First-principles data

MgCdTe2 (space group P3m1), +1.5% (0001) biaxial strain by WC → computed minimum vertical band gap 1.185 eV
TiO2 (space group P3121) by PBEsol → εs 8.1 [measured: TiO2 (phase not stated): static permittivity 100 (same at 1 MHz)]
GeBiSb3Te7 (space group P3m1) by rev-vdW-DF2 → lattice parameter a 4.325 angstrom, unit-cell parameter c 23.76 angstrom, crystal density 6.645 g/cm3, ⟨dNN⟩ 3.044 angstrom, shortest Bi nearest-neighbour distance 3.072 angstrom, d_max from Bi to its first coordination shell 3.266 angstrom
CaMgS2 (space group R-3m), keeping the SrMgS2 lattice by PBEsol → min. optical phonon freq. at Γ (imag. as negative) 137.4 cm^-1